Simulation summary

According to GGA-PBEsol, OsZrBa<sub>2</sub>O<sub>6</sub> (#225) (pressurized to 1.5 GPa) (remark: doubtful: the average over energy may be far from the value at the Fermi level itself, and can even change the other way) has an electron spin polarization in an energy window around E<sub>F</sub> of -50.45 %. At the GGA-PBEsol level, Ni<sub>2</sub>PtFe (#51) shows a bulk modulus B of 231 GPa. At the rVV10 level, InAlAs<sub>2</sub> (#164) (pressurized to 1 GPa) shows a density of states within about 0.2 eV of the Fermi energy of 0.455 states/eV per atom. According to SCAN, NaCl-type HfC has a density of states within about 0.2 eV of the Fermi energy of 0.124 states/eV per atom. At the GGA-PBE level, D022 Mn3Ga (I4/mmm) shows a volume of 12.6 Å³ per atom. At the EAM (force field) level, Co2PtNi (Cmmm) shows a lowest zone-center optical phonon frequency (negative if imaginary) of 98.76 cm^-1. At the GGA-PBE level, GaSc2H9 (P-3m1) shows an electron band mass of 1.20 mₑ. According to PET-MAD-S 1.6 (machine-learned potential), Cd2HgSTe2 (P3m1) has a c<sub>44</sub> of 11.72 GPa, a Voigt-Reuss-Hill Poisson ratio ν<sub>VRH</sub> of 0.357, a v<sub>L</sub> (polycrystal) of 3.136 km s⁻¹, a transverse wave speed c<sub>T</sub> in a polycrystalline solid of 1.480 km s⁻¹ and a Debye temperature derived from elastic moduli of 156.4 K.